| compound | symmetry | case | functional | remark | result |
|---|---|---|---|---|---|
| diamond cubic silicon | Fd-3m, #227 | Cd on a lattice site (Cd_{Si}), 1 in 54 | LDA | doubtful: it includes the strain energy of another functional's geometry | energy of substitution 2.13 eV |
| CaHf4Zn5 | P4/mmm, #123 | (110) face, 4.7 Å film | HSEsol | - | calculated energy band gap 0.00 eV |
| NaFeS2O8 | C2/m | Ru substituting for Fe, 1 in 4 | PBEsol | not the ground state | net spin magnetization integrated over the cell 16 Bohr magnetons; maximum atom-resolved spin moment 3.848 Bohr magnetons |
| Ag2Zn2Sn | P4/mbm, #127 | substitutional Au on the Zn site (Au_{Zn}), 1 in 12 | PBEsol | doubtful | energy of substitution -0.49 eV |
| ordered Zr0.25Ti0.75Se2 | - | neutral Ti vacancy (V_{Ti}) in a sheet, 36-atom cell | LDA | doubtful: the moment doesn't fit the electron count, so bands are partly filled on this k-mesh | net spin magnetization integrated over the cell 1.5 Bohr magnetons; maximum atom-resolved spin moment 0.458 Bohr magnetons |
| MoVS3Se | Cm, #8 | - | LDA | - | DOS within ~0.4 eV of EF 0.545 states/eV per atom |
| Ti5O9 | P-1 | In substituting for Ti (site 1 of 6), 1 in 10 | HSE06 | doubtful: it includes the strain energy of another functional's geometry | energy of substitution 4.04 eV |
| Y2IrCoZn | Imm2 | - | PET-OMat-S (machine-learned potential) | - | average volume per atom 19.4 A^3/atom |
| V4Ru4Ni5 | I4/m | (100) surface, 9.2 Å film | HSE06 | - | DOS within ~0.2 eV of EF 0.449 states/eV per atom |
| Ta2W2S7Se | Cm, #8 | - | r²SCAN | doubtful: it includes the strain energy of another functional's geometry | enthalpy of formation -1.03 eV atom⁻¹ |
| La2GaTe | Cmcm | (001) surface, 17.4 Å film | HSE06 | - | calculated energy band gap 0.00 eV |
| MnFe2Co2Ni7 | P4/mmm, #123 | substitutional Al on the Co site (Al_{Co}), 1 in 8 | PET-OMat-S (machine-learned potential) | - | energy of substitution -1.04 eV |
| TiTa2 | I4/mmm, #139 | substitutional Sn on the Ta site (Sn_{Ta}), 1 in 18 | BLYP | doubtful: it includes the strain energy of another functional's geometry | energy of substitution -0.33 eV |
| CoNi2Au6Ga6 | R3, #146 | - | r²SCAN | - | enthalpy of formation -0.10 eV atom⁻¹ |
| SbSe2 | R-3m | sheet, 2 layers | r2SCAN+D3(BJ) | - | average nearest-neighbor distance 2.769 Å; thickness t measured between outermost atomic centres 9.583 Å; mean interlayer distance 6.266 Å |
| Ti2HfMoC4 | C2/m | (010) surface, 4.6 Å film | HSE06 | - | calculated energy band gap 0.00 eV |